Calculated properties

Ca3GeS (Pnma) by DFT (PBEsol) => bulk modulus B 44 GPa
Pt-In-Al compound Pt5InAl (P4/mmm) by DFT (PBE) => bulk modulus B 180 GPa
magnesium cadmium mercury telluride MgCdHgTe3 (P3m1) by PBEsol+D3(BJ) => bulk modulus B 44 GPa
NiO (R-3m) by DFT (PBEsol) => bulk modulus B 224 GPa; vs measured: bulk modulus = 170.99 GPa (trigonal, single crystal, 296 K, isothermal, Hill average, ultrasonic pulse)
titanium tungsten molybdenum carbide TiWMoC2 (R3m) by PET-OMat-S (machine-learned potential) => bulk modulus B 232 GPa
Cu-Ag-Al compound Cu2AgAl2 (R-3m) by EAM (force field) => bulk modulus B 108 GPa
B3 ZnO by DFT-LDA => bulk modulus B 163 GPa; vs measured: ZnO (zincite, P63mc): bulk modulus = 141.1 GPa (adiabatic)
ordered Sc0.5In0.5N (P3m1) by DFT (PBE) => bulk modulus B 130 GPa
ordered Zr0.25Hf0.75Si (Cmc2_1) by MACE-MPA-0 (machine-learned potential) => bulk modulus B 157 GPa
VSiC2 (P3m1) by r2SCAN meta-GGA => bulk modulus B 218 GPa
Mg2AsBr (R-3m) by MACE-MPA-0 (machine-learned potential) => bulk modulus B 42 GPa
vanadium niobium nitride VNbN2 (P-3m1) by MACE-MPA-0 (machine-learned potential) => bulk modulus B 317 GPa